Calculated properties

Crystal; Space group; System; Method; Remark; Result
amorphous SiO2 on amorphous InGaZnO4 (model 2); -; "added N atom (bonded to 1 Ga at 1.91 Å, 2 Zn at 1.93 to 2.02 Å and 1 In at 2.09 Å; 2.2 Å into the amorphous InGaZnO4 from the interface) at an O vacancy with 2 N in place of 2 O beside it (charge 0; 1.3 Å into the amorphous InGaZnO4 from the interface) in a stack"; r²SCAN ΔSCF on HSE06 geometries; "atoms' shifts narrowly missed their lab check; one small model of the interface; includes a wider rearrangement of the stack; atoms move off their sites"; N 1s core level to amorphous InGaZnO4 VBM energy separation (calibrated to one measured peak) 395.21 eV
polar orthorhombic (Pca21) Hf0.5Zr0.5O2 with Zn on 3.12% of the cation sites and compensating vacancies on 1.56% of the O sites; -; (001) film at -2% biaxial strain, one quasi-random Zr16Hf15ZnO63 cell, uniform polarization reversal with the polar and spacer layers swapping roles; r²SCAN+rVV10; -; "average anion displacement during polarization switching, measured against the cations 0.579 Å; path-averaged effective charge of an anion -2.04 e"
gas-phase ligand exchange between Zr(N(CH3)2)4 and SiH4 yielding Zr(N(CH3)2)3(SiH3) and HN(CH3)2; -; -; transition-state theory with Eckart tunneling on PW6B95-D3(BJ)//ωB97X-D3(BJ); not checked against measurements; "log10 k_HPL at 100 °C (k in cm³/molecule/s) -27.2; log10 k_HPL at 200 °C (k in cm³/molecule/s) -24.2; log10 k_HPL at 300 °C (k in cm³/molecule/s) -22.2; log10 k_HPL at 400 °C (k in cm³/molecule/s) -20.7"
ordered Mg0.125Zn0.875Se; F-43m; substitutional Pb impurity at the Mg site (PbMg), chemically ordered alloy; DD-RSH-CAM; -; "0–0 transition energy for electron capture starting from charge state +1 1.67 eV; lattice relaxation energy for electron capture by the +1 charge state 0.35 eV; avg. phonon energy (e⁻ capture at q = +1) 24 meV; Huang–Rhys factor S (lower bound, electron capture, q = +1) 14.7; classical energy barrier to non-radiative electron capture by the defect in charge state +1 1.22 eV; PL peak position for radiative electron capture by the +1 charge state 1.32 eV"
NbN; P-6m2; substitutional Pd impurity at the N site (PdN); PBEsol on r²SCAN geometries; not checked against measurements; solution energy of Pd relative to bulk Pd and N2 9.29 eV
ordered Hf0.5Zr0.5O2; Pc; substitutional Au impurity at the Hf site (AuHf), total magnetic moment 1 μB for q = -4 and 0 μB for q = -5, metastable configuration at q = -4; HSE06; "one charge is never the lowest (negative U); it has rearranged away from the named sites; an unsure charge correction; the host also self-traps holes; such values missed their lab check"; full width at half maximum of the emission band at 0 K for hole capture at charge -5 0.46 eV
Ti2CN; I4_1/amd; Au_i migration, chemically ordered alloy; r2SCAN; -; "Bader charge of Au in the lowest-energy configuration -0.87 e; magnetic moment of Au in the lowest-energy state 0 μ_B; relaxation volume in the lowest-energy state 27.1 Å^3; d_min(Au-C) in the lowest-energy configuration 2.31 Å; d_min(Au-Ti) in the lowest-energy configuration 2.40 Å; d_min(Au-N) in the lowest-energy configuration 2.99 Å"
gas-phase metathesis IrF6 + Al(N(CH3)2)3 → Ir(N(CH3)2)F5 + Al(N(CH3)2)2F; -; -; ωB97M-V on a saddle from the learned potential OrbMol-v2; "not checked against measurements; DFT didn't confirm this saddle; strong spin-orbit coupling is left out"; "transition-state electronic energy relative to the separated reactants (quartet path, step 1 of 2) -322.5 kJ/mol; transition-state electronic energy relative to the separated reactants (quartet path, step 2 of 2) -311.8 kJ/mol"